We ran RPBE on O diffusion along the Σ5(210)[001] STGB in fcc Au (remark: the same calculation in r2SCAN missed its lab check) and found that its segregation energy from its most stable site in bulk Au (negative if bound) is -0.45 eV.